Simulation summary

InSr₄Zn (P4/mmm) was studied in DFT (r2SCAN), where its incompressibility equals 19 GPa. Within r2SCAN+rVV10, AlBa₂S₄ (P-1) is found to have a me* (DOS) of 2.5 mₑ, an effective density of states for electrons at room temperature of 1e+20 per cm³, a gap to the next-higher conduction band of 0.00 eV, a hole effective mass mh* of 1.8 mₑ, a m*_DOS,h of 3.6 mₑ and an effective valence band density of states (300 K) of 1.7e+20 per cm³. Cu5In (P4/mmm) was studied in DFT (r2SCAN), where its reflectance (λ = 450 nm) equals 51 %, its reflectance (λ = 550 nm) equals 67 %, its reflectance (λ = 633 nm) equals 75 % and its reflectance (λ = 650 nm) equals 77 %. MoFeAs2 (Pmc21) was studied in DFT (r2SCAN), where its average volume per atom equals 15.4 Å³/atom. C₁₁H₉ClN₂O₂ (P-1) was studied in r2SCAN+rVV10, where its Cl-site Vzz equals 34.4 ×10²¹ V/m², its asymmetry parameter of the electric field gradient at Cl equals 0.11, its magnitude of the Cl quadrupole coupling constant equals 67.9 MHz and its highest nuclear quadrupole resonance frequency of chlorine equals 34.0 MHz. KTe₈V₅ (C2/m) was studied in r2SCAN+rVV10, where its V–Te nearest-neighbor distance equals 2.67 angstrom and its K–Te nearest-neighbor distance equals 3.71 angstrom. Within DFT (r2SCAN), Hf₃PdRh₂ (P4/mmm) is found to have a C11 of 190 GPa, a C12 of 184 GPa, a C13 of 161 GPa, a C33 of 223 GPa, a C44 of 52.0 GPa and a C66 of 50.9 GPa. Bi₈I₃Pt₅ (C2/m) was studied in r2SCAN+rVV10, where its 5p-projected electron count per I site in the occupied bands equals 5.4 and its I 5p-band center vs. EF (occupied states) equals -2.26 eV. Within r2SCAN+rVV10, AuLaSb (P3m1) is found to have an Au–Sb nearest-neighbor distance of 2.72 angstrom and a La–Au nearest-neighbor distance of 3.17 angstrom. Within DFT (r2SCAN), AsIrP (P2₁/c) is found to have an average Ir Bader charge of -0.18 e, an average As Bader charge of 0.15 e and an average P Bader charge of 0.03 e. AcSe₆Tl₃Y₂ (C2/m) was studied in r2SCAN+rVV10, where its centre of gravity of the occupied Ac 5f states with respect to the top of the valence band equals -2.36 eV, its 4p-projected electron count per Se site in the occupied bands equals 4.6 and its centre of gravity of the occupied Se 4p states with respect to the top of the valence band equals -2.43 eV. FeO₆SbTi (P-31c) was studied in hybrid DFT (HSE06), where its size of the largest magnetic moment inside any iron atomic sphere equals 4.14 Bohr magnetons.